DFT results

Crystal & Space group & System & Theory & Remark & Result & lab value \\
\hline
V4LiCuC2 & P-6m2 & - & DFT (PBEsol) & doubtful: the average over energy may be far from the value at the Fermi level itself, and can even change the other way & density of states within about 0.2 eV of the Fermi energy 0.766 states/eV per atom & - \\
B2 RhGa & Pm-3m & - & HISS & - & density of states within about 0.2 eV of the Fermi energy 0.215 states/eV per atom; average band velocity magnitude at E$_{F}$ 7.508 10⁵ m/s & - \\
MoN & P6$_{3}$/mmc, no. 194 & [0001] axis strained uniaxially by -0.75% & DFT (PBEsol) & - & density of states within about 0.2 eV of the Fermi energy 0.375 states/eV per atom; E$_{strained}$ − E$_{unstrained}$ 1.312 meV/atom; applied uniaxial stress (σ > 0 for tension) -5.512 GPa & - \\
rhombohedral LaFeO$_{3}$ & - & [0001] axis strained uniaxially by -3% & DFT-LDA & - & density of states within about 0.2 eV of the Fermi energy 0.493 states/eV per atom; spin polarisation near the Fermi level -48.73 %; maximum spin magnetic moment on a single atom 3.427 Bohr magnetons & unstrained LaFeO3 (Pnma): ordered moment = 4.6 μB (for Fe) \\
CoPt$_{2}$Al$_{4}$ & R-3m, no. 166 & - & AM05 & - & density of states within about 0.2 eV of the Fermi energy 0.188 states/eV per atom & - \\
In$_{4}$N$_{3}$Sb & P3m1, no. 156 & using the In$_{4}$N$_{3}$As cell parameters & r2SCAN+D3(BJ) & - & density of states within about 0.2 eV of the Fermi energy 0.207 states/eV per atom & - \\
Ir$_{2}$Cd$_{3}$ & P-3m1, no. 164 & - & vdW-DF-C09 & - & density of states within about 0.2 eV of the Fermi energy 0.631 states/eV per atom & - \\
AlScZr$_{2}$ & P4mm, no. 99 & - & DFT (PBEsol) & - & density of states within about 0.2 eV of the Fermi energy 0.951 states/eV per atom; average band velocity magnitude at E$_{F}$ 2.870 10⁵ m/s; G$_{Hill}$ 36.59 GPa; VRH Young's modulus 96.58 GPa; stiffness matrix element C11 149.9 GPa; stiffness matrix element C12 35.00 GPa & - \\
PtPdPb & C2/m, no. 12 & - & HSE06 hybrid DFT & - & density of states within about 0.2 eV of the Fermi energy 0.335 states/eV per atom; G$_{Hill}$ 29.29 GPa; VRH Young's modulus 81.62 GPa; ν$_{VRH}$ 0.394; aggregate compressional wave velocity V$_{P}$ 3.282 km s⁻¹; polycrystalline transverse sound velocity 1.376 km s⁻¹ & - \\
In2AlNAs2 & P3m1 & - & DFT (PBEsol) & - & density of states within about 0.2 eV of the Fermi energy 0.109 states/eV per atom; G$_{Hill}$ 29.11 GPa; VRH Young's modulus 77.19 GPa; stiffness matrix element C11 113.9 GPa; stiffness matrix element C12 51.74 GPa; stiffness matrix element C13 46.57 GPa & - \\
Y2TeSe & R3m & -0.75% uniaxial strain along [11-20] & r2SCAN+SOC & - & density of states within about 0.2 eV of the Fermi energy 0.181 states/eV per atom & - \\
RhAl2In & I-4m2 & - & DFT (PBEsol) & - & density of states within about 0.2 eV of the Fermi energy 0.579 states/eV per atom; average band velocity magnitude at E$_{F}$ 4.058 10⁵ m/s; direction-averaged ω$_{p}$ 4.854 eV; unscreened plasma energy in the basal plane 5.144 eV; unscreened plasma frequency along c 4.216 eV; (ρλ)_avg over directions 11.76 10⁻¹⁶ Ω m² & - \\
Cd3Pt4Cu & I4/mmm & - & r2SCAN+SOC & - & density of states within about 0.2 eV of the Fermi energy 0.292 states/eV per atom & - \\
Ta$_{5}$Mo$_{3}$ & Cmmm, no. 65 & - & DFT (PBEsol) & - & density of states within about 0.2 eV of the Fermi energy 0.846 states/eV per atom; G$_{Hill}$ 76.42 GPa; VRH Young's modulus 206.6 GPa; ν$_{VRH}$ 0.351; aggregate compressional wave velocity V$_{P}$ 4.739 km s⁻¹; polycrystalline transverse sound velocity 2.268 km s⁻¹ & - \\
TiV2Ga3 & Cmmm & +2.4% uniaxial strain along [010] & DFT-LDA & - & density of states within about 0.2 eV of the Fermi energy 0.521 states/eV per atom; E$_{strained}$ − E$_{unstrained}$ 2.236 meV/atom; applied uniaxial stress (σ > 0 for tension) 2.451 GPa & - \\
AuB4 & R-3m & - & DFT (PBEsol) & - & density of states within about 0.2 eV of the Fermi energy 0.280 states/eV per atom; direction-averaged ω$_{p}$ 5.060 eV; unscreened plasma energy in the basal plane 5.204 eV; unscreened plasma frequency along c 4.761 eV; (ρλ)_avg over directions 12.25 10⁻¹⁶ Ω m²; in-plane ρλ product 11.89 10⁻¹⁶ Ω m² & - \\